Relaxed structures from a DFT study of these cases:
- a 2-atom Pd cluster on Ir(111)
- a single Pd adatom on Ir(111)
- a 3-atom Pd cluster on Ir(111)
- a 4-atom Pd cluster on Ir(111)
- a 5-atom Pd cluster on Ir(111)
- a 6-atom Pd cluster on Ir(111)

They can include metastable forms and reference structures, such as a clean host or a free molecule. Learned potentials proposed many of the starting structures, and made any amorphous part.

A slab (Ir64Pd6), relaxed in RPBE with the first 32 atoms held:
70
Lattice="10.9924 0 0 5.4962 9.5197 0 0 0 25.4431" pbc="T T F"
Ir 1.375 0.794 2.027
Ir 4.122 0.794 2.027
Ir 6.871 0.794 2.027
Ir 9.619 0.794 2.027
Ir 2.748 3.173 2.027
Ir 5.496 3.173 2.027
Ir 8.244 3.173 2.027
Ir 10.992 3.173 2.027
Ir 4.122 5.553 2.027
Ir 6.871 5.553 2.027
Ir 9.619 5.553 2.027
Ir 12.367 5.553 2.027
Ir 5.496 7.933 2.027
Ir 8.244 7.933 2.027
Ir 10.992 7.933 2.027
Ir 13.74 7.933 2.027
Ir 2.748 1.586 4.272
Ir 5.496 1.586 4.272
Ir 8.244 1.586 4.272
Ir 10.992 1.586 4.272
Ir 4.122 3.966 4.272
Ir 6.871 3.966 4.272
Ir 9.619 3.966 4.272
Ir 12.367 3.966 4.272
Ir 5.496 6.347 4.272
Ir 8.244 6.347 4.272
Ir 10.992 6.347 4.272
Ir 13.74 6.347 4.272
Ir 6.871 8.727 4.272
Ir 9.619 8.727 4.272
Ir 12.367 8.727 4.272
Ir 15.115 8.727 4.272
Ir 5.498 0 6.477
Ir 8.244 0 6.477
Ir 1.375 2.38 6.473
Ir 4.131 2.385 6.481
Ir 6.871 2.39 6.506
Ir 9.611 2.385 6.481
Ir 2.756 4.765 6.481
Ir 5.507 4.766 6.51
Ir 8.235 4.766 6.511
Ir 10.985 4.765 6.481
Ir 4.131 7.135 6.506
Ir 6.871 7.128 6.511
Ir 9.611 7.135 6.506
Ir 12.367 7.141 6.477
Ir 5.497 9.511 6.481
Ir 8.245 9.511 6.481
Ir 1.374 0.822 8.68
Ir 4.127 0.79 8.681
Ir 6.87 0.776 8.684
Ir 9.613 0.79 8.681
Ir 5.486 3.125 8.71
Ir 8.255 3.125 8.711
Ir 2.723 3.159 8.68
Ir 11.017 3.159 8.68
Ir 4.075 5.568 8.71
Ir 6.87 5.553 8.722
Ir 9.666 5.569 8.711
Ir 12.366 5.558 8.681
Ir 11.008 7.942 8.684
Ir 13.726 7.941 8.684
Ir 5.46 7.966 8.71
Ir 8.281 7.967 8.711
Pd 4.076 3.94 10.855
Pd 6.87 3.924 10.926
Pd 9.665 3.94 10.855
Pd 5.459 6.368 10.926
Pd 8.281 6.368 10.926
Pd 6.87 8.78 10.856

A slab (Ir64Pd6), relaxed in PBEsol with the first 32 atoms held:
70
Lattice="10.834 0 0 5.417 9.3825 0 0 0 25.0764" pbc="T T F"
Ir 1.355 0.782 1.998
Ir 4.063 0.782 1.998
Ir 6.772 0.782 1.998
Ir 9.48 0.782 1.998
Ir 2.708 3.127 1.998
Ir 5.417 3.127 1.998
Ir 8.125 3.127 1.998
Ir 10.834 3.127 1.998
Ir 4.063 5.473 1.998
Ir 6.772 5.473 1.998
Ir 9.48 5.473 1.998
Ir 12.188 5.473 1.998
Ir 5.417 7.819 1.998
Ir 8.125 7.819 1.998
Ir 10.834 7.819 1.998
Ir 13.542 7.819 1.998
Ir 2.708 1.564 4.21
Ir 5.417 1.564 4.21
Ir 8.125 1.564 4.21
Ir 10.834 1.564 4.21
Ir 4.063 3.909 4.21
Ir 6.772 3.909 4.21
Ir 9.48 3.909 4.21
Ir 12.189 3.909 4.21
Ir 5.417 6.255 4.21
Ir 8.125 6.255 4.21
Ir 10.834 6.255 4.21
Ir 13.542 6.255 4.21
Ir 6.772 8.601 4.21
Ir 9.48 8.601 4.21
Ir 12.188 8.601 4.21
Ir 14.897 8.601 4.21
Ir 5.418 0 6.39
Ir 8.125 0 6.39
Ir 1.355 2.346 6.385
Ir 4.068 2.349 6.394
Ir 9.475 2.349 6.393
Ir 6.772 2.352 6.412
Ir 2.714 4.694 6.393
Ir 5.425 4.696 6.418
Ir 8.119 4.696 6.418
Ir 10.829 4.694 6.393
Ir 4.069 7.034 6.412
Ir 6.772 7.029 6.418
Ir 9.475 7.034 6.412
Ir 12.189 7.038 6.39
Ir 5.418 9.376 6.393
Ir 8.126 9.377 6.393
Ir 1.354 0.807 8.567
Ir 4.066 0.78 8.565
Ir 6.771 0.766 8.563
Ir 9.476 0.78 8.565
Ir 2.686 3.115 8.567
Ir 5.41 3.08 8.584
Ir 8.132 3.08 8.584
Ir 10.856 3.114 8.567
Ir 4.018 5.491 8.583
Ir 6.771 5.473 8.587
Ir 9.525 5.491 8.584
Ir 12.188 5.476 8.565
Ir 5.379 7.848 8.584
Ir 8.164 7.849 8.584
Ir 10.848 7.827 8.564
Ir 13.529 7.826 8.563
Pd 4.059 3.907 10.669
Pd 6.771 3.891 10.741
Pd 9.483 3.907 10.669
Pd 5.401 6.264 10.741
Pd 8.142 6.264 10.741
Pd 6.771 8.604 10.669

A slab (Ir64Pd6), relaxed in RPBE with the first 32 atoms held:
70
Lattice="10.9924 0 0 5.4962 9.5197 0 0 0 25.4431" pbc="T T F"
Ir 1.375 0.794 2.027
Ir 4.122 0.794 2.027
Ir 6.871 0.794 2.027
Ir 9.619 0.794 2.027
Ir 2.748 3.173 2.027
Ir 5.496 3.173 2.027
Ir 8.244 3.173 2.027
Ir 10.992 3.173 2.027
Ir 4.122 5.553 2.027
Ir 6.871 5.553 2.027
Ir 9.619 5.553 2.027
Ir 12.367 5.553 2.027
Ir 5.496 7.933 2.027
Ir 8.244 7.933 2.027
Ir 10.992 7.933 2.027
Ir 13.74 7.933 2.027
Ir 2.748 1.586 4.272
Ir 5.496 1.586 4.272
Ir 8.244 1.586 4.272
Ir 10.992 1.586 4.272
Ir 4.122 3.966 4.272
Ir 6.871 3.966 4.272
Ir 9.619 3.966 4.272
Ir 12.367 3.966 4.272
Ir 5.496 6.347 4.272
Ir 8.244 6.347 4.272
Ir 10.992 6.347 4.272
Ir 13.74 6.347 4.272
Ir 6.871 8.727 4.272
Ir 9.619 8.727 4.272
Ir 12.367 8.727 4.272
Ir 15.115 8.727 4.272
Ir 2.744 0.003 6.481
Ir 10.991 0.001 6.482
Ir 4.123 2.372 6.473
Ir 6.877 2.376 6.48
Ir 9.626 2.383 6.495
Ir 12.364 2.386 6.496
Ir 2.748 4.76 6.492
Ir 5.504 4.763 6.473
Ir 8.254 4.76 6.488
Ir 11 4.764 6.505
Ir 6.866 7.143 6.481
Ir 9.616 7.141 6.49
Ir 12.367 7.131 6.505
Ir 15.108 7.139 6.496
Ir 10.997 9.512 6.488
Ir 13.741 9.512 6.495
Ir 1.376 0.791 8.689
Ir 4.118 0.809 8.683
Ir 6.871 0.806 8.716
Ir 9.616 0.795 8.691
Ir 2.778 3.142 8.698
Ir 10.988 3.14 8.717
Ir 5.5 3.171 8.67
Ir 8.234 3.167 8.716
Ir 4.165 5.543 8.698
Ir 6.855 5.549 8.683
Ir 12.383 5.543 8.705
Ir 9.593 5.564 8.669
Ir 5.499 7.933 8.689
Ir 8.196 7.961 8.688
Ir 10.97 7.95 8.67
Ir 13.767 7.954 8.717
Pd 9.6 7.15 10.82
Pd 12.454 3.912 10.871
Pd 9.694 4.199 10.888
Pd 13.832 6.298 10.871
Pd 12.203 8.545 10.888
Pd 11.52 6.042 12.258

A slab (Ir64Pd6), relaxed in PBEsol with the first 32 atoms held:
70
Lattice="10.834 0 0 5.417 9.3825 0 0 0 25.0764" pbc="T T F"
Ir 1.355 0.782 1.998
Ir 4.063 0.782 1.998
Ir 6.772 0.782 1.998
Ir 9.48 0.782 1.998
Ir 2.708 3.127 1.998
Ir 5.417 3.127 1.998
Ir 8.125 3.127 1.998
Ir 10.834 3.127 1.998
Ir 4.063 5.473 1.998
Ir 6.772 5.473 1.998
Ir 9.48 5.473 1.998
Ir 12.188 5.473 1.998
Ir 5.417 7.819 1.998
Ir 8.125 7.819 1.998
Ir 10.834 7.819 1.998
Ir 13.542 7.819 1.998
Ir 2.708 1.564 4.21
Ir 5.417 1.564 4.21
Ir 8.125 1.564 4.21
Ir 10.834 1.564 4.21
Ir 4.063 3.909 4.21
Ir 6.772 3.909 4.21
Ir 9.48 3.909 4.21
Ir 12.189 3.909 4.21
Ir 5.417 6.255 4.21
Ir 8.125 6.255 4.21
Ir 10.834 6.255 4.21
Ir 13.542 6.255 4.21
Ir 6.772 8.601 4.21
Ir 9.48 8.601 4.21
Ir 12.188 8.601 4.21
Ir 14.897 8.601 4.21
Ir 2.704 0.004 6.393
Ir 10.832 0.001 6.395
Ir 4.066 2.338 6.384
Ir 6.778 2.342 6.392
Ir 9.486 2.348 6.407
Ir 12.188 2.352 6.406
Ir 2.709 4.691 6.404
Ir 5.426 4.693 6.384
Ir 8.133 4.691 6.398
Ir 10.842 4.694 6.413
Ir 6.765 7.039 6.393
Ir 9.475 7.04 6.395
Ir 12.19 7.029 6.413
Ir 14.891 7.034 6.406
Ir 10.838 9.376 6.398
Ir 13.543 9.376 6.407
Ir 9.454 5.485 8.537
Ir 10.811 7.835 8.537
Ir 1.355 0.782 8.57
Ir 4.06 0.796 8.564
Ir 6.772 0.789 8.599
Ir 9.476 0.784 8.572
Ir 2.741 3.096 8.576
Ir 5.422 3.124 8.551
Ir 8.12 3.124 8.599
Ir 10.829 3.095 8.595
Ir 4.106 5.461 8.576
Ir 6.758 5.469 8.564
Ir 12.199 5.467 8.581
Ir 5.417 7.819 8.57
Ir 8.072 7.849 8.566
Ir 13.569 7.839 8.595
Pd 9.451 7.053 10.633
Pd 12.281 3.864 10.689
Pd 9.601 4.181 10.711
Pd 13.628 6.197 10.689
Pd 12.013 8.36 10.711
Pd 11.348 5.958 11.955
